| Compound | System | Functional | Remark | Stable charge state q for all Fermi levels in the gap of the WSe2 monolayer [e] |
|---|---|---|---|---|
| an N vacancy with added F near the interface of h-BN on monolayer WSe2 | 1.9 Å into the h-BN from interface 1 | r2SCAN+rVV10 | one site in one model; shallow levels aren't counted; includes a wider rearrangement of the stack; its depth differs with its charge | 0.00 |
| an O vacancy near the interface of amorphous Al2O3 on monolayer WSe2 | 4.3 Å into the amorphous Al2O3 from interface 2, at a site bonded to 3 Al | r2SCAN+rVV10 | one site in one model; shallow levels aren't counted; includes a wider rearrangement of the stack; the defect moves or rebonds away from this site; a lower structure may be missing | 2 |